Compound; System; Method; Remark; Total electron-impact ionization cross section at 12 eV [Å²]; Total electron-impact ionization cross section at 15 eV [Å²]; Total electron-impact ionization cross section at 20 eV [Å²]; Total electron-impact ionization cross section at 30 eV [Å²]; Total electron-impact ionization cross section at 50 eV [Å²]; Total electron-impact ionization cross section at 70 eV [Å²]
gaseous HfCl3(NSi2H6); name: trichloro(disilylamido)hafnium; binary-encounter-Bethe (BEB) theory on Hartree-Fock orbitals with an ωB97M-V threshold; "not checked against measurements; Hartree-Fock's electronic state may differ from DFT's"; 0.218; 2.05; 7.53; 14.9; 20.5; 21.6
gaseous (CF3)2C=CH2; name: hexafluoroisobutene; binary-encounter-Bethe (BEB) theory on Hartree-Fock orbitals with an ωB97M-V threshold; not checked against measurements; 0.0133; 0.276; 1.12; 4.44; 8.66; 10.5